First-principles data

According to HISS, a single F-for-O substitution in amorphous-phase InGaZnO$_4$ (where the host O had bonds of 2.02 Å to Ga and 2.11, 2.16 and 2.29 Å to In, Fermi level at the bottom of the conduction band, with respect to 1/2 F$_2$ and 1/2 O$_2$) (remark: a learned potential made the glass; not checked against measurements; one site in one model) has a formation energy (charge +1) of -0.64 eV and a formation energy (charge -1) of 1.97 eV.
At the rev-vdW-DF2 level, an ordered monolayer of the phosphonic acid C10H6F17O3P (R-PO(OH)2 → RPO3* + H2, R = 1H,1H,2H,2H-perfluorodecyl) on clean Cu(100) (2.63 × 10¹⁴ molecules/cm², 1 per cell) (remark: this kind of calculation missed its lab check; such changes were mostly too negative) shows a change in work function on coating of 1.57 eV.
At the r²SCAN level, a free-standing 0.45 nm diameter [010] nanowire of orthorhombic Ru$_2$Si (Pnma, #62) (Ru$_3$Si$_2$ per period, 5 atoms in total) (remark: not checked against measurements; magnetic here, unlike the bulk, perhaps spuriously) shows an excess energy over the bulk crystal (0 K, surplus atoms referred to diamond Si) of 1.836 eV/atom and an excess energy per nominal surface area (0 K, surplus atoms referred to diamond Si) of 2.57 J/m².
At the B3LYP-D4/C-PCM level, the oxidation of the Si–Ge bond in Si(OSiH$_3$)(GeH$_3$)$_2$-GeH$_3$ (a cluster model of native-oxide-covered SiGe) by aqueous H$_2$O$_2$ (3 extra explicit H2O, [etchant] = 1 M, multistep oxidation pathway) (remark: this method missed its lab check; ωB97M-V's barriers for Ge and SiGe are far above those from measured etch rates) shows a Gibbs energy rise at 25 °C (between the two points that set ωB97M-V's barrier) of 98.4 kJ/mol.
According to DD-RSH-CAM, arsenic at the nitrogen position (As$_{\mathrm{N}}$) in orthorhombic tritantalum pentanitride (site 8f (4 × Ta, mean bond length 2.12 Å)) (remark: this charge state isn't settled) has a distance from the As atom to its nearest neighbour, N (charge +6) of 1.82 Å, a displacement of the As atom from the lattice site (charge +6) of 2.46 Å, a distance from the As atom to its nearest neighbour, N (charge +5) of 1.84 Å, a displacement of the As atom from the lattice site (charge +5) of 2.19 Å, a distance from the As atom to its nearest neighbour, N (charge +4) of 1.89 Å and a displacement of the As atom from the lattice site (charge +4) of 2.12 Å.
According to RPBE//rev-vdW-DF2, tmm adsorbed on Si-terminated tetragonal MoSi2(112) (tmm: trimethylenemethane) (remark: the same calculation in rev-vdW-DF2 missed its lab check) has a formation energy (against CH4(g) and H2(g)) of 3.95 eV.
According to r2SCAN+rVV10, an unsupported (10-10) slab of corundum-type α-Al$_2$O$_3$ (space group R-3c) containing 12 cation layers (2 adsorbed H$_2$O per face per 62 Å² surface unit cell, indices based on a 4.8 × 4.8 × 13.0 Å unit cell) (remark: not checked against measurements) has an effective coordination number in cation layer 1 (counted from the surface, mean of both faces) of 4.6, an effective coordination number in cation layer 2 (counted from the surface, mean of both faces) of 5.5, an effective coordination number in cation layer 3 (counted from the surface, mean of both faces) of 5.6, an effective coordination number in cation layer 4 (counted from the surface, mean of both faces) of 5.8, an effective coordination number in cation layer 5 (counted from the surface, mean of both faces) of 5.8 and an effective coordination number in cation layer 6 (counted from the surface, mean of both faces) of 5.8.
According to r2SCAN+rVV10, 1/4 ML O on Rh(111) (remark: the slab's magnetism may be an artefact; the added element's arrangement is assumed) has a work function of 5.75 eV.